Simulation summary

| crystal | symmetry | method | enthalpy of formation [eV/atom] |
|---|---|---|---|
| magnesium zinc oxide (Mg$_{2}$ZnO$_{3}$) | Immm | vdW-DF-cx | -2.02 |